Calculated properties

[r2SCAN on r2SCAN+rVV10 geometries] fluorinated monoclinic HfO2(-111), with 18.3 F per nm², surface Hf atom (bonded to 4 F and 4 O; 2.2 Å below the adsorbate-free surface's top heavy atom) beside reacted AlMe3 (split into CH3Al (on F) and C2H6 (with no bond to the surface)), coverage 0.76 per nm² (remark: the surface is metastable, as it has a lower form; other products may be lower): Bader charge of Hf (ground state) = 2.74 e